Ba$_{3}$Ge$_{4}$P$_{6}$ (space group P2$_{1}$/m)
functional: r²SCAN+rVV10
convex hull distance ΔE$_{hull}$: 13 meV atom⁻¹
cohesive energy of the solid: 4.11 eV/atom
theoretical density: 4.51 g cm⁻³